formula & system & functional & remark & result \\
\hline
parallel-plate capacitor of wurtzite-type Al$_{0.67}$Sc$_{0.33}$N(0001) with both Pt(111) plates grounded & 8 cation planes thick, ordered alloy with zigzag chains of the rarer cation, fcc Pt strained to fit the film, abrupt single-domain model, polarized from bottom to top, with one N moved from the film's outermost layer into the electrode at the bottom interface, one per 55 Å², neutral cell & r2SCAN+rVV10 & not checked against measurements; an electrode reconstructed & shortest vacancy–Sc distance after geometry optimization 2.19 Å; shortest vacancy–Pt distance after geometry optimization 1.29 Å; shortest vacancy–N distance after geometry optimization 2.93 Å; shortest vacancy–Al distance after geometry optimization 1.85 Å; distance from the moved N to the nearest Pt after relaxation 1.94 Å \\
parallel-plate capacitor of wurtzite-type Al$_{0.67}$Sc$_{0.33}$N(0001) with both Al(111) plates grounded & 8 cation planes thick, ordered alloy with zigzag chains of the rarer cation, fcc Al strained to fit the film, abrupt single-domain model, polarized from bottom to top, with one N vacancy in the layer of cation plane 7 from the bottom, one per 55 Å², neutral cell & r2SCAN+rVV10 & not checked against measurements; an electrode reconstructed & shortest vacancy–Sc distance after geometry optimization 2.09 Å; shortest vacancy–Al distance after geometry optimization 1.92 Å \\
parallel-plate capacitor of wurtzite-type Al$_{0.67}$Sc$_{0.33}$N(0001) with both Mo(110) plates grounded & 8 cation planes thick, ordered alloy with zigzag chains of the rarer cation, bcc Mo strained to fit the film, abrupt single-domain model, polarized from bottom to top, with one N vacancy in the layer of cation plane 6 from the bottom, one per 83 Å², neutral cell & r2SCAN+rVV10 & not checked against measurements & shortest vacancy–Sc distance after geometry optimization 2.09 Å; shortest vacancy–N distance after geometry optimization 2.95 Å; shortest vacancy–Al distance after geometry optimization 1.91 Å \\